ωB97M-V/SMD//B3LYP-D4 gives the aqueous cleavage of the Si-N bond of Si(CH3)2(NH2)-NHSiH3 (a cluster model of SiCN) by HF (3 further explicit waters, etchant at 1 mol/L, associative path) (remark: this method missed its lab check; probably overstates the barrier, as another protonated group would leave first; ωB97M-V's Si-N barriers are far below those from measured etch rates) a gas-phase electronic part of the Gibbs energy barrier at 25 °C of 25.0 kJ/mol, a continuum solvation part of the Gibbs energy barrier at 25 °C of 51.3 kJ/mol, a zero-point part of the Gibbs energy barrier at 25 °C of -16.4 kJ/mol, a thermal enthalpy part of the Gibbs energy barrier at 25 °C of -1.0 kJ/mol and an entropic (-TΔS) part of the Gibbs energy barrier at 25 °C of -0.1 kJ/mol.

r²SCAN+rVV10 predicts that Yb_Ga at the 180° domain wall parallel to (10-10) in hexagonal wurtzite GaN (zigzag inversion domain boundary (IDB*), charge state q = 0, one defect per 99 Å² of wall) (remark: not checked against measurements) has a binding energy to the wall (positive if they attract) of 0.112 eV and a size of its energy difference between the two domains of 0.000 eV.

transition-state theory on optB88-vdW//r²SCAN+rVV10 predicts that tetrakis(ethylmethylamido)hafnium adsorbed on a full inhibitor layer of acetic acid (bound by AcOH → C2H3O2* + ½ H2; 7.4 per nm²), less one molecule per cell, on bare W(110) (1.48 nm² cell) (remark: not checked against measurements; with estimated vibrations) has a log10 of the rate constant of molecular desorption in s⁻¹ (150 °C) of 12.4.

LAK on r²SCAN geometries gives an O atom (bonded to 1 In, 1 Ga and 2 Zn; 2.51 Å from the defect) at an O vacancy holding one H (charge +1; as H on metal; the missing O was bonded to 2 In, 1 Ga and 1 Zn; nearest metals Ga at 1.7 Å, Zn at 2.0 Å, In at 2.6 Å, In at 2.9 Å and Ga at 3.2 Å) in InGaZnO4 in a low-density amorphous state at 5.53 g/cm³ (remark: such values missed their lab check; a learned potential made the glass) a quadrupole coupling C_Q of ¹⁷O of -3.24 MHz.

transition-state theory on rev-vdW-DF2//r²SCAN+rVV10 predicts that the reaction Ru(cymene)(chd) → C16H21Ru* + H* (by C-H scission; Ru(cymene)(chd) = (1,3-cyclohexadiene)(p-cymene)ruthenium) at a full inhibitor layer of acetic acid (bound by AcOH → C2H3O2* + ½ H2; 7.6 per nm²) on clean (0001) surface of ruthenium (A = 1.57 nm², P = 10 Pa) (remark: not checked against measurements; from a constrained structure, not a true saddle; the final products' energy is unknown; the inhibitors move aside, over an unknown barrier; with estimated vibrations) has a log10 of the net rate per site in s⁻¹, ignoring competing reactions (150 °C) of -52.0, a log10 of the net rate per site in s⁻¹, ignoring competing reactions (250 °C) of -42.6 and a log10 of the net rate per site in s⁻¹, ignoring competing reactions (350 °C) of -36.2.

r²SCAN+rVV10 predicts that the etch step *Ga + *NH2 + HF(g) → *Ga-F + NH3(g) (HF turning NH2 into NH3; once the site has reacted with 1 HF) on OH/H-terminated GaN(10-10) (one OH per surface Ga, one H per surface N) (0.99 nm² surface cell) (remark: not checked against measurements) has an adsorption energy before reaction (negative if bound) of -0.79 eV, a reaction energy (from the separated reactants to the separated products) of -0.17 eV, a reaction energy (from the separated reactants to the separated products, at the best site found) of -0.64 eV and a reaction energy (from the separated reactants to the adsorbed products, before desorption) of -0.81 eV.

r²SCAN gives a substitutional arsenic impurity at the indium site in bixbyite In2O3 (indium site of S6 point symmetry, defect with charge +2 e) an on-site force constant of As (softest direction) of 23.1 eV/Å², an on-site force constant of As (intermediate direction) of 28.0 eV/Å² and an on-site force constant of As (stiffest direction) of 28.0 eV/Å².

optB86b-vdW predicts that bilayer WS2 on monolayer MoS2 with the bottom-to-top stacking sequence AbA/CaC/AcA (registry given bottom first, anions in caps, strained to a shared lattice constant a) (remark: not checked against measurements) has a lattice constant of 3.166 Å, an interlayer binding energy (per interface) of 25.19 meV/Å², an electrostatic potential step (vacuum above minus below) of 93.6 mV and an out-of-plane 2D polarization (positive upward) of 0.829 pC/m.

r²SCAN+rVV10 predicts that the reaction H* + H* → H2(g) (recombinative desorption) at two neighbouring atoms of a step's edge (Ge-H and Ge-H) on stepped Si(001)-2x1:H surface, SB steps, no rebonding at the edge (4.73 nm² surface cell) (remark: not checked against measurements; a state with two lone dangling bonds may have a lower, spin-polarized form; its electronic state is in doubt) has a reaction energy (to the separated products) of 1.74 eV.

ωB97M-V with measured sublimation enthalpies gives the net reaction MoF6(g) + 3H2(g) = Mo(s) + 6HF(g) (remark: this method missed its lab check) a reaction enthalpy at 298 K of -0.62 eV.

r²SCAN with HSE06 band edges gives substitutional carbon in diamond cubic Si (#227) (best-case growth conditions for incorporation, μ_C = -0.59 eV and μ_Si = 0 eV with the elemental standard states as zero) (remark: not checked against measurements) a formation energy with Fermi level at valence band top (charge 0) of 2.18 eV and a formation energy with Fermi level in mid gap of 2.18 eV.

r²SCAN with semicore states gives an O atom (bonded to 2 In and 1 Ga at 1.86 to 2.21 Å) in amorphous In-Ga-Zn-O (In:Ga:Zn = 5:1:6) (pristine structure from quench run 3) (remark: such values missed their lab check; a learned potential made the glass) a quadrupole coupling C_Q of ¹⁷O of 2.79 MHz.